First-principles data

Compound, Space group, System, Theory, Remark, Defect formation energy [eV]
Sr2Au2Al, Fdd2, "neutral Al-on-Au antisite, 30-atom cell, from the pure elements", r²SCAN+rVV10, doubtful: it includes the strain energy of another functional's geometry, 1.13
AgRhF5, C2/c, "neutral vacancy on the fluorine sublattice (V_{F}) (site 3 of 3), 28-site supercell, all Δμ = 0 relative to the elemental phases", r2SCAN, -, 3.16
Sc3Pd2NiSn3, P-62m, "neutral Sc vacancy, 27-atom cell, from the pure elements", BEEF-vdW, doubtful: it includes the strain energy of another functional's geometry, 2.32
Mg3Y3PdAuCu, P3, "neutral vacancy on the yttrium sublattice (V_{Y}), 27-site supercell, all Δμ = 0 relative to the elemental phases", AM05, doubtful: it includes the strain energy of another functional's geometry, 2.98